At the ωB97M-V/C-PCM//B3LYP-D4 level, the aqueous oxidation of the Ge-Ge bond of GeH(GeH3)(OH)-GeH3 (a cluster model of germanium) by H2O2 with HF (3 further explicit waters, etchant at 1 mol/L, its parts already together, multistep oxidation) (remark: this method missed its lab check; the change with temperature is unreliable; ωB97M-V's barriers for Ge and SiGe are far above those from measured etch rates) shows a log10 of the per-bond transition state theory rate in s⁻¹ at 80 °C with 1 M preformed etchant complex of -8.5.

According to HSE06 on r2SCAN geometries, an O atom (bonded to 3 Ga; 2.97 Å from the defect) at interstitial H (charge -1; as H on metal; nearest metals Ga at 1.5 Å, Zn at 2.2 Å, Ga at 2.7 Å, Ga at 3.0 Å and Ga at 3.3 Å) in amorphous gallium zinc oxide with an atomic Ga:Zn ratio of 5:1 (remark: such values missed their lab check; a learned potential made the glass; usually not the lowest form at this charge; includes a lasting rearrangement of the glass) has a ¹⁷O quadrupole coupling C_Q (eQV_zz/h) of 4.20 MHz.

At the r2SCAN+rVV10//rev-vdW-DF2 level, the elementary step MoBr2(ads) + H(ads) → MoBr(ads) + HBr(ads) on tetragonal MoSi2(110) (Mo/Si termination) (remark: the same calculation in rev-vdW-DF2 missed its lab check; no saddle, and the path may rise further) shows an energy barrier of the proposed pathway from the isolated adsorbed reactants of 2.05 eV.

According to RPBE//rev-vdW-DF2, HfNCl3* → HfCl3* + N* on the Hf/N-terminated HfN(100) surface (remark: the saddle has no imaginary mode on a rigid slab; the barrier may be too low, as DFT didn't follow the whole path) has an activation energy from the adsorbed reactant of 3.85 eV.

At the HSE06 (partly with r2SCAN force constants) + T-matrix and Boltzmann transport level, the point defect P_Te in zinc telluride (F-43m, #216) (defects of charge -1, ignoring scattering from mobile carriers) (remark: the same calculation in r2SCAN missed its lab check on dopants that give free carriers; the defect's scattering is probably a little low) shows a defect concentration n_d that lowers κ_L by 10% at room temperature of 3.7e+19 cm^-3 and a defect concentration n_d that lowers κ_L by 50% at room temperature of 5.2e+20 cm^-3.

At the r2SCAN ΔSCF on r2SCAN+rVV10 geometries level, an N atom (in C6H14NSi; bonded to 2 C and Si) of reacted SiH3(NiPr2) (split into C6H14NSi (on Ta) and 3 × H (on Ta)) on bare Ta(110) (coverage 0.81 per nm²) (remark: not checked against measurements; other products may be lower) shows a ΔBE(N 1s) vs. N bonded to 2 C and Si in SiH3(NiPr2)(g) (adsorbate-free surface work function added) of -1.27 eV, an initial-state part of the N 1s shift (relative to N bonded to 2 C and Si in gaseous SiH3(NiPr2), after adding the adsorbate-free surface's work function) of 1.20 eV and a final-state (screening) part of the N 1s shift (relative to N bonded to 2 C and Si in gaseous SiH3(NiPr2), after adding the adsorbate-free surface's work function) of -2.47 eV.

At the HSE06 on r2SCAN geometries level, Cd-doped Ge (Fd-3m, 3.12 at.% substitutional Cd, 1.4×10²¹ cm⁻³) (periodically repeated neutral dopants, lattice constants fixed at the undoped r2SCAN values, no SOC, L-point conduction band edge) (remark: not checked against measurements) shows a position of the Γ conduction-band minimum relative to E_c before doping of -0.047 eV, a doping shift ΔE_Γ − ΔE_c of the CB valley at Γ relative to the band edge of 0.010 eV, an energy of the Δ valley (0.81 of the way from Γ to X) above the conduction band minimum in the undoped host of 0.323 eV and a doped-minus-undoped energy of the conduction valley at fraction 0.81 along Γ–X, each referenced to its own band edge of 0.000 eV.

According to r²SCAN, Ga on Ti's site next to Ga on Ti's site in rutile TiO2 (P42/mnm) (charge -2, atom: Ti with 6 O at 1.85 to 2.09 Å, 3.5 Å from the defect) has a ground-state Bader charge of Ti of 2.33 e and a defect-induced change in the Bader charge on titanium of -0.02 e.

According to transition-state theory on rev-vdW-DF2//r2SCAN+rVV10, the reaction O-Zr(NEtMe)3* → O-ZrH(NEtMe)2* + MeN=CHMe (β-hydride elimination; following O-H* + Zr(NEtMe)4 → O-Zr(NEtMe)3* + HNEtMe; the grafted Zr is bonded to one O and one OH of the surface) on OH-terminated α-cristobalite SiO2(101) with 4.9 OH nm⁻² as single silanols (1.63 nm² supercell) (remark: not checked against measurements; the products lie above the transition state) has a lg(k/s⁻¹) for passage through the transition state at 100 °C of -5.9, a lg(k/s⁻¹) for passage through the transition state at 200 °C of -2.0, a lg(k/s⁻¹) for passage through the transition state at 300 °C of 0.6 and a lg(k/s⁻¹) for passage through the transition state at 400 °C of 2.4.

At the HSE06 level, La_Zr–La_Zr in zirconium silicate (I41/amd, #141) (charge -1, spin 1/2, about Cs symmetry, nucleus: La with 8 O at 2.29 to 2.53 Å, part of the defect, 2.41 Å from the atom with the most spin) shows a site spin magnetisation (Voronoi-cell integration) of 0.012 electrons, a PAW-sphere s spin population of the atom of 0.002 electrons, a spin-up minus spin-down p occupation in the atom's PAW sphere of 0.020 electrons, a d-projected spin magnetization within the atom's PAW sphere of -0.009 electrons and a f-projected spin magnetization within the atom's PAW sphere of 0.001 electrons.

At the RPBE level, a Sb monomer on Zr(0001) (remark: the same calculation in r2SCAN+rVV10 missed its lab check on barriers; the program warned about an electronic state; the slab's magnetism may be an artefact) shows an activation energy for adatom hopping along the easiest direction of 0.074 eV.

At the r2SCAN+rVV10//rev-vdW-DF2 level, the elementary step Ni(C2H5)Cl* + * → Ni(C2H4)Cl* + H* on NiAl(100) with Al termination (remark: the same calculation in rev-vdW-DF2 missed its lab check; the barrier may be too low, as DFT didn't follow the whole path) shows an activation energy from the adsorbed reactant of 0.23 eV.

At the r²SCAN level, indium diffusing interstitially in zinc blende aluminum arsenide (F-43m, #216) (path: the lowest for long-range travel, charge +3) (remark: not checked against measurements) shows a migration energy of 1.55 eV.

According to LAK on r2SCAN geometries, a Ga atom (bonded to 4 O; 3.70 Å from the defect) at an O vacancy holding one H (charge -1; as H on metal; the missing O was bonded to 1 Ga and 3 Zn; nearest metals Zn at 1.8 Å, Zn at 1.9 Å, Zn at 1.9 Å, Ga at 2.3 Å and Zn at 3.2 Å) in amorphous Ga-Zn oxide (Ga:Zn = 1:2) (remark: such values missed their lab check; a learned potential made the glass; metals trap two of the electrons, and in HSE06 such forms are almost never as stable as charge +1; the sign means little, as η is near 1) has a ⁷¹Ga quadrupolar coupling constant C_Q of -13.1 MHz.

According to ωB97M-V//r2SCAN+rVV10, the reaction O-H* + VOCl3 → O-VOCl2* + HCl (first ligand exchange) on hydroxylated monoclinic HfO2(-111), with 2.3 terminal OH and 2.3 bridging OH per nm² (1.31 nm² cell) (remark: not checked against measurements) has a precursor-state adsorption energy before reaction (negative = bound) of -1.75 eV, a reaction energy ΔE, separated reactants → separated products of -1.19 eV and an overall reaction energy at the best site found, separated reactants to separated products of -1.83 eV.

At the r²SCAN level, an extra Ir atom in amorphous SnO2 (charge -1, mean over cells) (remark: a learned potential made the glass; a saddle is unconfirmed) shows a Bader charge of Ir at the transition state of migration of 0.64 e, a saddle-point net spin moment for migration of 0.0 Bohr magnetons, a shortest interatomic distance to Ir at the migration transition state of 2.05 Å and an E_strain of the glass (transition state of migration) of 5.45 eV.

According to r2SCAN+rVV10, the reaction La* + Cl* + CH3SH(g) → La(SCH3)* + HCl(g) at a top La atom (originally bonded to 8 Cl) on (10-10) surface of LaCl3 (1.96 nm² surface cell) (remark: not checked against measurements) has a reaction energy of ligand uptake of 0.43 eV.

According to HISS, a silicon vacancy close to the Si(001)/Si3N4 interface (1.2 Å into the Si from interface 1, at a site bonded to 2 N + 2 Si, Fermi level at the VBM of Si, against Si) (remark: one site in one model; the defect moves or rebonds away from this site; includes a wider rearrangement of the stack; its rebonding leaves an atom further out short of a bond; not checked against measurements) has a defect formation energy in charge state 0 of 2.05 eV, a defect formation energy in charge state -1 of 3.25 eV and a defect formation energy in charge state -2 of 5.18 eV.

According to r²SCAN, Ta_Si at a 90° Si-core Shockley partial on the (0001) basal plane of silicon carbide (P63mc, #186) (4H polytype, Burgers vector 1/3⟨1-100⟩, line along ⟨11-20⟩, glide plane (0001), core structure: glide set, with the single-period reconstruction, one defect per 12.3 Å of line) (remark: this method missed its lab check in Si) has a binding energy to the dislocation in charge state +1 (positive = attractive) of 0.83 eV and a binding energy to the dislocation in charge state 0 (positive = attractive) of 1.41 eV.

According to HSE06 on r2SCAN geometries, an In atom (bonded to 6 O; 3.90 Å from the defect) at interstitial H (charge -1; as H on metal; nearest metals Zn at 1.7 Å, In at 1.9 Å, Zn at 2.2 Å, In at 2.5 Å and Zn at 2.9 Å) in amorphous indium zinc oxide with an atomic In:Zn ratio of 1:3 (remark: such values missed their lab check, which had only other elements; a learned potential made the glass; usually not the lowest form at this charge) has a ¹¹⁵In C_Q of -224 MHz.

At the PBEsol on r2SCAN geometries level, the point defect Mn_Ta in Ta4N5 (I4/m, #87) (remark: not checked against measurements) shows a Mn impurity formation energy, referenced to bulk Mn and bulk Ta of 2.57 eV.

According to r2SCAN+rVV10, the etch step (*Ge)GeF3 + *Ge-F → *Ge + *Ge + GeF4(g) (GeF4 leaving, with a neighbour's F; once the site has reacted with 2 F2) on Ge(110) surface with each topmost Ge atom bonded to one F atom (1.36 nm² surface cell) (remark: this method missed its lab check on desorption; a better way to the gas may need less; may include the relief of strain in an etched pit; other bonds change too) has an energy required to desorb the volatile reaction product of -0.02 eV.

At the rev-vdW-DF2 level, cyclo[CCHCH2CHCHCHCHCH]* + * → cyclo[CCCH2CHCHCHCHCH]* + H* over Rh(100) (remark: not checked against measurements) shows a ΔE of reaction with adsorbates at infinite separation of -0.15 eV.

At the r²SCAN level, wurtzite GaN with Ca on 8.33% of the cation sites and Sn on 8.33% of the cation sites (stress-free, one quasi-random Ga40Ca4Sn4N48 cell, uniform polarization reversal through the layered hexagonal structure) (remark: not checked against measurements) shows a ferroelectric switching energy barrier of 397.0 meV per formula unit, an energy difference between the reversed and initial states at fixed dopant positions of 6.2 meV per formula unit and a ferroelectric polarization P_s along c, half of the total reversal 2P_s of 125.7 μC cm⁻².

At the r²SCAN level, ruthenium (Fm-3m, #225) ((111)[11-2] shear loading, all other σ_ij = 0) (remark: past the first instability in r2SCAN) shows a lowest phonon frequency on a small supercell's q-grid at shear strain γ = 10.5% (zone-center acoustic modes omitted, negative for an unstable mode) of -1.32 THz, a lowest phonon frequency on a small supercell's q-grid at shear strain γ = 14% (zone-center acoustic modes omitted, negative for an unstable mode) of -3.12 THz and a lowest phonon frequency on a small supercell's q-grid at shear strain γ = 21% (zone-center acoustic modes omitted, negative for an unstable mode) of -5.24 THz.

At the TASK level, O_i near the SiO2/4H-SiC(1-100) interface (0.0 Å deep in the 4H-SiC at interface 2, +1 charge state bonded to 1 C + 1 Si, -2 charge state bonded to 2 Si) (remark: one site in one model; its rebonding leaves an atom further out short of a bond; the defect moves or rebonds away from this site; its depth differs with its charge; the same calculation in HSE06 missed its lab check) shows an effective correlation energy U (negative for negative-U behavior), charge state -1 of 1.17 eV.

At the GGA-PBEsol level, perovskite-type CaTiO3 containing 2 K on Ca sites and 2 Nb on Ti sites per 8 formula units (unstressed Cc phase, one quasi-random configuration, a ≤ b ≤ c in the pseudocubic frame) (remark: not checked against measurements) shows a lattice parameter a of 3.848 Å, a lattice parameter b of 3.848 Å, a cell parameter along the c axis of 3.900 Å and a volume per formula unit of 57.76 Å³.

At the transition-state theory with Eckart tunneling on PW6B95-D3(BJ)//ωB97X-D3(BJ) level, the homogeneous gas reaction in which ReF6 and SiH2I2 swap ligands to yield ReF5I and SiH2FI (remark: not checked against measurements; strong spin-orbit coupling is left out) shows a log₁₀ of the second-order rate constant (cm³ molecule⁻¹ s⁻¹) in the infinite-pressure limit at 100 °C of -27.5, a log₁₀ of the second-order rate constant (cm³ molecule⁻¹ s⁻¹) in the infinite-pressure limit at 200 °C of -25.0, a log₁₀ of the second-order rate constant (cm³ molecule⁻¹ s⁻¹) in the infinite-pressure limit at 300 °C of -23.3 and a log₁₀ of the second-order rate constant (cm³ molecule⁻¹ s⁻¹) in the infinite-pressure limit at 400 °C of -22.1.

At the r2SCAN+rVV10 level, a shorted capacitor of polar (Pca21) Hf0.5Zr0.5O2 (001) between W(110) electrodes (8 cation planes thick, ordered alloy, bcc W strained to fit the film, abrupt single-domain model, polarization counted from cubic fluorite, with Zr in place of all the outermost cations at its top interface, polarized toward the top interface, planes counted from the interface that the polarization points away from) (remark: not checked against measurements) shows a layer-averaged cation Bader charge (cation layer 7) of 2.66 e and a layer-averaged cation Bader charge (cation layer 8) of 2.28 e.

At the r2SCAN+rVV10 level, the band of the symmetric C-H stretch of CH2 bonded to C and Ir (mixed with the antisymmetric C-H stretch of CH3 bonded to C; one mode per cell) at the reacting site after the step ZnEt2 → ZnEt* + Et* on adsorbate-free Ir(111) (cell area 1.0 nm²) (remark: not checked against measurements; noisy force constants; the product may have lower forms) shows an IR intensity per cell with the field normal to the surface of 1.0 km/mol.

At the rev-vdW-DF2 level, the formation of COOH* and H* from HCOOH* on the Mo(110) slab with EtCp preadsorbed at a surface density of 2.3 nm⁻² (surface cell area 1.75 nm²) (remark: the barrier may be far too high, as the path may not begin at the reactant's lowest pose) shows a d_TS(C-H), breaking bond of 1.42 Å, a magnitude of the TS imaginary frequency with the slab atoms held fixed of 626 cm^-1, a net adsorbate charge at the transition state from Bader analysis of -1.02 e and a ZPE correction to the forward barrier of -0.14 eV.

At the level of a mean-field microkinetic model on RPBE//rev-vdW-DF2 (worse than guessing on published processes), nickel thermal ALD on the Ni(111) surface by alternating NiCl2 and N2H4 pulses (doses: 10 Pa for 2 s then 100 Pa for 10 s, with 5 s purges) (remark: this model missed its lab check; growth may be false or begin too cold, as the functionals may put it too far downhill; saturation is unsure, as dense layers rebuild the surface; self-limited growth) shows a net growth per cycle (GPC) of Ni at 300 °C of 0.25 atoms/nm² and a net growth per cycle (GPC) of Ni at 400 °C of 1.8 atoms/nm².